Simulation summary

When an O atom (bonded to C, and to Ru of the surface; one of 3 alike) of intact adsorbed tricarbonyl(1,3-cyclohexadiene)ruthenium on bare Ru(0001) surface (adsorbed at an areal density of 0.99/nm²) is calculated with RPBE ΔSCF on r2SCAN+rVV10 geometries (remark: its lab check passed, but had no case like this; at best metastable, as a reacted form is lower), the O 1s core-level binding energy relative to EF (calibrated against one experimental peak) is 530.89 eV. We ran r2SCAN-D4//ωB97X-D3(BJ) on the gas-phase ligand-exchange reaction SnCl4 + SiH2Cl2 → SnHCl3 + SiHCl3 (remark: not checked against measurements) and found that its Δ‡H at 298 K (singlet PES, referenced to separated reactants) is 113.9 kJ mol⁻¹. We ran HSE06 on r2SCAN+rVV10 geometries on antipolar orthorhombic (Pbca) Hf0.5Zr0.5O2 with Sm on 6.25% of the cation sites and compensating vacancies on 1.56% of the O sites (stress-free, one quasi-random Hf15Zr15Sm2O63 cell) (remark: not checked against measurements; 4f levels left out) and found that its highest occupied level relative to that of the polar Pca2_1 phase, aligned at the anions is -0.08 eV and its conduction band edge relative to that of the polar Pca21 phase, with levels aligned at the anions is 0.07 eV. When the gas-phase ligand exchange In(CH3)3 + SiCl4 → In(CH3)2Cl + SiCl3CH3 is calculated with ωB97X-D3(BJ), the In–C interatomic distance for the bond that reacts in the first reactant is 2.15 Å, the In–C Mayer bond order in the first reactant (reacting bond) is 1.03, the Hirshfeld charge of In in the first reactant is 0.60 e, the bond distance d(Si–Cl) (reactant 2, reacting bond) is 2.02 Å, the Mayer's bond order for the reacting silicon-chlorine bond in the second-listed reactant is 1.25 and the Hirshfeld partial charge on the Si atom of the second reactant is 0.34 e.